Computed values

Ag1 Mn1 N1 Ni2 in P4/mmm
functional: r²SCAN
EFG Vzz (Mn): -10.4 ×10²¹ V/m²
manganese electric field gradient (EFG) asymmetry parameter: 0.00
Mn quadrupolar coupling magnitude: 83.3 MHz
position of the highest-frequency peak in the manganese NQR spectrum: 25.0 MHz
EFG Vzz (Ni): 3.30 ×10²¹ V/m²
nickel electric field gradient (EFG) asymmetry parameter: 0.95